According to TPSS, WMoCo₆ (space group P-6m2) (+2% [11-20] uniaxial strain) has a magnetic moment of 0.24 μB per atom. At the DFT (LDA) level, V3Mn3Sn2 (space group Pm) (-1% uniaxial strain along [010]) shows a magnetic moment of 0.33 μB per atom. At the LDA (VWN) level, Co₂Pd (space group P-3m1) (biaxially strained by -3% in the (0001) plane) shows a magnetic moment of 1.19 μB per atom. At the DFT-HSE06 level, CrVTe4 (space group Imma) (at 2 GPa) shows a magnetic moment of 0.75 μB per atom. At the DFT-PBE level, cubic SrVO₃ shows a magnetic moment of 0.00 μB per atom. At the DFT-PBEsol level, Fe₂CoNi (space group P4/mmm) shows a magnetic moment of 1.93 μB per atom. At the DFT-PBEsol level, FeCo9 (space group P-6m2) shows a magnetic moment of 1.67 μB per atom. According to DFT-PBE, SnMoO₄ (space group Cmmm) has a magnetic moment of 0.32 μB per atom. At the DFT-PBEsol level, Be₄TiV (space group F-43m) (biaxially strained by +1.6% in the (110) plane) shows a magnetic moment of 0.38 μB per atom. According to DFT-r2SCAN, PtRhCo₂ (space group P2/m) has a magnetic moment of 1.24 μB per atom. At the DFT-r2SCAN level, Ruddlesden–Popper Sr₂FeO₃F shows a magnetic moment of 0.00 μB per atom. According to DFT-PBE, La2CoNi2 (space group Cmce) has a magnetic moment of 0.00 μB per atom. At the PBE+U level, KMn₇O₁₂ (space group Im-3) shows a magnetic moment of 1.30 μB per atom. According to DFT-PBE, Ta₂NbMoCo₈ (space group P3m1) (biaxially strained by +0.8% in the (0001) plane) (remark: doubtful) has a magnetic moment of 0.45 μB per atom. At the DFT-r2SCAN level, KTl₂CrF₆ (space group Fm-3m) shows a magnetic moment of 0.30 μB per atom. At the DFT-PBE level, Mg₂Mn₂Ni₁₁In₇ (space group C2/m) shows a magnetic moment of 0.38 μB per atom.